Calculated properties

Compound, Space group, Theory, Remark, Top optical phonon [cm⁻¹]
Hf2Co, "I4/mcm, No. 140", DFT-HSE06, without LO-TO splitting, 227